TlIO3 (R3m)
functional: G0W0 with spin-orbit coupling
theoretical band gap: 4.15 eV

Zn2TeS (I-42d)
functional: DFT-HSE06
theoretical band gap: 2.51 eV
expt.: ZnS0.5Te0.5 (alloy): band gap = 2.36 eV